Calculated properties

CsNa₂BP₂ [R-3m, no. 166]
functional: r2SCAN+rVV10
magnetization M: 0.00 μB/atom

TaSCl₃ [Immm, no. 71]
functional: GGA-PBE
magnetization M: 0.00 μB/atom

Ti₂CoH₆ [Fm-3m, no. 225]
functional: r²SCAN
magnetization M: 0.22 μB/atom

CsRbSr₂F₆ [R32, no. 155]
functional: r²SCAN
magnetization M: 0.00 μB/atom

CdMn₃FeTaO₈ [R3m, no. 160]
functional: r²SCAN
magnetization M: 0.71 μB/atom

RbPbThF₇ [P2₁/m, no. 11]
functional: r²SCAN
magnetization M: 0.00 μB/atom

Li₂TlLaO₄ [I-42m, no. 121]
functional: r²SCAN
magnetization M: 0.00 μB/atom

Mg₂CuAl₃ [P6₃/mmc, no. 194]
functional: r²SCAN
magnetization M: 0.00 μB/atom

Cs₂NiAs₂ [Pmma, no. 51]
functional: r²SCAN
magnetization M: 0.00 μB/atom

LuCrB₄ [Pbam, no. 55]
functional: r²SCAN
magnetization M: 0.00 μB/atom

lead selenide [C2/m, no. 12]
functional: GGA-PBE
magnetization M: 0.00 μB/atom

TlCo₂SbO₆ [Cmcm, no. 63]
functional: r²SCAN
magnetization M: 0.00 μB/atom

LiTl2AlF6 [Fm-3m]
functional: r²SCAN
magnetization M: 0.00 μB/atom

Lu(OH)Cl₂ [P2₁/m, no. 11]
functional: r2SCAN+D4
magnetization M: 0.00 μB/atom

RbMoAs [P63/m]
functional: r²SCAN
magnetization M: 0.00 μB/atom

Cs₂TiS₅ [P2₁, no. 4]
functional: r2SCAN+rVV10
magnetization M: 0.00 μB/atom

SrInGaH2 [P3m1]
functional: r²SCAN
magnetization M: 0.00 μB/atom

LiLaTc₂O₆ [Pmc2₁, no. 26]
functional: r²SCAN
magnetization M: 0.00 μB/atom

trirutile LiNiFeF₆ [P4₂nm, no. 102]
functional: r2SCAN+U
magnetization M: 0.33 μB/atom

Ba₃LaBi₂ [P4/mmm, no. 123]
functional: GGA-PBE
magnetization M: 0.00 μB/atom

RbKPdSb2 [Cmcm]
functional: r2SCAN+rVV10
magnetization M: 0.00 μB/atom

KNaCdTe₂ [Cccm, no. 66]
functional: r²SCAN
magnetization M: 0.00 μB/atom

R-Nb2O5 [C2/m]
functional: r²SCAN
magnetization M: 0.00 μB/atom

SrCrO₂ [Cmcm, no. 63]
functional: r2SCAN+U+rVV10
magnetization M: 0.00 μB/atom